At the r²SCAN level, CuPt-ordered GaAlAs2 (R3m) shows a r2SCAN electronic dielectric constant of 9.72.
At the r²SCAN level, SrGe6N8 (Imm2) shows a r2SCAN electronic dielectric constant of 5.01.
According to r²SCAN, Ba5Sb2O2 (P4/mmm) has a r2SCAN electronic dielectric constant of 7.49.
According to r²SCAN, beta-Ga2O3 (C2/m) has a r2SCAN electronic dielectric constant of 3.77. Experimentally, it has an electronic permittivity of 3.61.
According to r²SCAN, ScSbS₃ (Pnma) has a r2SCAN electronic dielectric constant of 8.09.
At the r²SCAN level, BaAs2 (Pc) shows a r2SCAN electronic dielectric constant of 11.32.
At the r²SCAN level, GaInAg₂Te₄ (I4̄) shows a r2SCAN electronic dielectric constant of 9.82.
At the r²SCAN level, BaZn2O3 (Pna21) shows a r2SCAN electronic dielectric constant of 4.00.
At the r²SCAN level, AlCdCuTe₃ (Cm) shows a r2SCAN electronic dielectric constant of 8.44.
At the r²SCAN level, Tl₂GeO₃ (Cmc2₁) shows a r2SCAN electronic dielectric constant of 4.87.
At the r²SCAN level, Bi₂Ca₃Ge₃O₁₂ (Ia3̄d) shows a r2SCAN electronic dielectric constant of 4.10.
At the r²SCAN level, AgCd2AlTe4 (I-4) shows a r2SCAN electronic dielectric constant of 7.59.
According to r²SCAN, Mg3ZnO4 (Pm-3m) has a r2SCAN electronic dielectric constant of 3.42.
According to r²SCAN, Pb2SnO4 (P42/mbc) has a r2SCAN electronic dielectric constant of 4.91.
At the r²SCAN level, Ca3GeN3 (R-3) shows a r2SCAN electronic dielectric constant of 5.89.
At the r²SCAN level, CaLiAs (Pnma) shows a r2SCAN electronic dielectric constant of 7.87.
According to r²SCAN, ZrZnCl₆ (P3̄1c) has a r2SCAN electronic dielectric constant of 3.44.
At the r²SCAN level, PbSn3O8 (Immm) shows a r2SCAN electronic dielectric constant of 4.73.
At the r²SCAN level, InZn₂AgTe₄ (I4̄2m) shows a r2SCAN electronic dielectric constant of 8.71.
According to r²SCAN, CdCu₂SiTe₃S (Cm) has a r2SCAN electronic dielectric constant of 9.79.
According to r²SCAN, rosiaite-type calcium metaantimonate has a r2SCAN electronic dielectric constant of 3.37.
According to r²SCAN, ZnHg₂S₃ (Cmc2₁) has a r2SCAN electronic dielectric constant of 7.66.
According to r²SCAN, CdGa4Sb4S (R3m) has a r2SCAN electronic dielectric constant of 12.70.
At the r²SCAN level, In5As3S3 (Pmm2) shows a r2SCAN electronic dielectric constant of 8.14.